Calculated properties

- K5H4Cl (Immm): SevenNet-0 (machine-learned potential) VRH shear modulus G 9.32 GPa, Hill Young's modulus EH 23.69 GPa, Poisson's ratio from the Hill-averaged bulk and shear moduli 0.271, speed of sound (longitudinal, polycrystalline) 4.411 km s⁻¹, S-wave velocity of the polycrystalline material 2.471 km s⁻¹, θD^el 277.9 K